First-principles data

1. Ge, Al<sub>Ge</sub>–Al<sub>Ge</sub> center, net magnetization 1 μB (q = -1), 0 μB (q = -2): HISS (remark: the pair isn't bound at some charges; such values missed their lab check) vertical luminescence energy for conduction-band electron capture, initial defect charge -1 0.34 eV, vertical defect-to-conduction-band transition energy, initial charge -2 0.75 eV, E<sub>em</sub> for hole capture at q = -2 (vertical, if radiative) 0.32 eV, vertical photoionisation energy for hole release from charge state -1 0.72 eV
2. hydroxyl-covered β-Ga<sub>2</sub>O<sub>3</sub>(010) slab with 5.8 terminal and 5.8 bridging OH per nm² of surface, surface Ga atom (bonded to 5 O, and to O of the adsorbate; 1.8 Å below the adsorbate-free surface's top heavy atom) beside reacted acetylacetone (enol) (split into C5H7O2 (on Ga) and H (on O)), θ = 0.73 nm⁻²: r²SCAN ΔSCF on r²SCAN+rVV10 geometries (remark: its lab check passed, but had no case like this; its calibration, in a metal, may not carry over; other products may be lower) binding energy E<sub>b</sub> of the gallium 2p3/2 level with respect to the vacuum level of the surface without adsorbates (calibrated to one measured line) 1122.37 eV
3. monoclinic ZrO<sub>2</sub> [P2<sub>1</sub>/c, no. 14], N<sub>O</sub>–Sr<sub>Zr</sub> center, lowest-energy configuration for each charge state: HSE06 (remark: the supercell may bias an open shell's anisotropy; not checked against measurements) dΔE_f/dε for (001) in-plane biaxial strain (positive in tension), q = +2, ε<sub>F</sub> = 0 at the VBM -144 meV/%, strain coefficient of the formation energy for uniaxial stress along [100], tension positive, charge state q = +2, E<sub>F</sub> = VBM -64 meV/%
4. P out-diffusion at the Al-terminated γ-TiAl(110) surface, indices of the four-atom cell, 1.5 P atoms/nm², from its most stable site up to 2.15 Å deep to that on the surface: r²SCAN+rVV10 on rescaled rev-vdW-DF2 geometries (remark: not checked against measurements; the slab may have a lower magnetic state; the saddle leads to a state with a displaced host atom; not the effective barrier, as the route passes a lower minimum that would trap the atom) saddle-point energy relative to the initial site, ZPE not included 0.48 eV